Computed values

Calculations on the etch step (*Si)SiI3 + HF(g) + H2O(g) → *SiH + H2O(g) + SiI3F(g) (HF breaking the last Si-Si back bond, with H2O as the proton's relay) on H-terminated Si(111) (one H per surface Si atom) (1.15 nm² slab model) with r2SCAN+rVV10 (remark: the saddle covers only part of the step; so low a frequency is only rough) yield a lower bound on the wavenumber of the unstable (imaginary) mode at the TS of 106 cm^-1. Calculations on the reaction O-SiH(NMe2)2* + H2O2 → O-Si(NMe2)2(OH)* + H2O (oxidant's insertion; following O-H* + SiH(NMe2)3 → O-SiH(NMe2)2* + HNMe2; the grafted Si is bonded to one O of the surface) on hydroxylated α-cristobalite SiO2(101) with 4.9 single silanols per nm² (lateral cell area of 1.63 nm²) with r2SCAN+rVV10 yield a νi(TS), lower bound of 550 cm^-1.